Calculated properties

compound, symmetry, system, method, remark, result
anatase TiO2, I41/amd, "Ni on Ti's site, charge -1, spin 1/2, about D2d symmetry, nucleus: O with 1 Ni at 1.85 Å and 2 Ti at 1.95 Å, 1.85 Å from the atom with the most spin, mean of 2 alike", r²SCAN on HSE06 geometries, in a test radical the isotropic part was over 25% off the all-electron value, isotropic ¹⁷O hyperfine constant A_iso -3.46 MHz; ¹⁷O anisotropic hfi parameter (A∥ − a)/2 5.95 MHz
reaction Ta(Cp)* → Ta* + (Cp)* on Si-terminated TaSi2(10-12) precovered with 15.7 Si per nm², -, slab area 1.53 × 10⁻¹⁴ cm² per cell, rev-vdW-DF2, this method missed its lab check on clean surfaces' barriers; the surface itself rearranges; the layer has a lower arrangement that the search missed; the layer is metastable; DFT didn't follow the whole path, E_a from the adsorbed reactant 3.50 eV
β-PbF2(111), -, "reaction Pb(NMe2)2* → Pb vacancy + Pb(NMe2)2(g) at a top Pb atom (originally bonded to 7 F), 1.35 nm² cell", r²SCAN+rVV10, not checked against measurements; may include a rearrangement of the surface; the vacancy's form may be peculiar to r2SCAN+rVV10, E_des(etch product) 1.84 eV
amorphous ternary oxide containing indium and zinc in a mole ratio of 2 to 1, -, "O atom (bonded to 3 In and 1 Zn; 3.51 Å from the defect) (the lower in coupling of 2 such) at an O vacancy holding one H (charge -1; as H on metal; the missing O was bonded to 3 In; nearest metals In at 1.8 Å, In at 2.1 Å, In at 2.7 Å, In at 3.5 Å and In at 3.6 Å)", LAK on r²SCAN geometries, "such values missed their lab check; a learned potential made the glass; it may ionize in a larger cell; metals trap two of the electrons, and in HSE06 such forms are almost never as stable as charge +1", nuclear quadrupole coupling constant C_Q of ¹⁷O 1.57 MHz
MgO, Fm-3m, "scandium–hydrogen defect pair (Sc_Mg–H_i), lowest-energy configuration for each charge state", HSE06, the pair may not be bound; not checked against measurements, (0/2+) defect level above the top of the valence band 4.01 eV; linear pressure coefficient of ε(+2/0) − E_VBM 1 meV/GPa; pressure coefficient of the depth of the (+2/0) charge transition level below the conduction band edge 63 meV/GPa
single Pd_Si defect 3.2 Å beneath the Si-terminated Mo3Si(110) surface, -, -, r²SCAN+rVV10 on rescaled rev-vdW-DF2 geometries, the same calculation in rev-vdW-DF2 missed its lab check on pure metals, Pd_Si defect formation energy with chemical potentials from solid Pd and solid Si 1.51 eV
zinc-blende CdTe, F-43m, P on Te's site, DD-RSH-CAM, "spin-orbit coupling matters here, and is left out; may be too deep; a charge may not be stable; a less sure level; this method missed its lab check", (0/+) defect level above the top of the valence band 0.06 eV; (0/+) defect level below the bottom of the conduction band 1.90 eV
the aqueous oxidation of the Ge-H bond of GeH2(GeH3)-H (a cluster model of germanium) by H2O2 with NH3, -, "3 further explicit waters, etchant at 1 mol/L, its parts already together, one-step oxidation", ωB97M-V/SMD//B3LYP-D4, "this method missed its lab check; B3LYP-D4 and ωB97M-V disagree, so the saddle may be misplaced; probably too high, as this functional overestimates saddles with a long O-O bond; ωB97M-V's barriers for Ge and SiGe are far above those from measured etch rates", contribution of the gas-phase electronic energy to Δ‡G at T = 25 °C 155.1 kJ mol⁻¹; continuum solvation contribution to the Gibbs energy of activation at 25 °C -42.8 kJ mol⁻¹; zero-point vibrational energy (ZPVE) contribution to the Gibbs energy of activation at 25 °C -3.7 kJ mol⁻¹; thermal enthalpy component of the free energy barrier at 25 °C 0.7 kJ mol⁻¹; −TΔS contribution to ΔG‡ at 25 °C 50.8 kJ mol⁻¹